[r2SCAN ΔSCF on r2SCAN+rVV10 geometries] hydroxylated α-Al2O3(0001) surface with 15.3 bridging OH groups per nm², Al atom (in C2H6AlO; bonded to O and C, and to 2 O of the surface) of the adsorbed product of the step O-AlEt2* + H2O → O-AlEt(OH)* + C2H6 (earlier: AlEt3 monomer binds at O-H and loses Et as C2H6), coverage 0.73 per nm² (remark: its lab check passed, but had no case like this; the product may have lower forms): Al 2p3/2 CLS relative to the substrate component = 0.01 eV, initial-state contribution to the substrate-referenced aluminum 2p3/2 binding-energy shift = -0.35 eV, final-state component of the Al 2p3/2 CLS (referenced to the substrate line) = 0.36 eV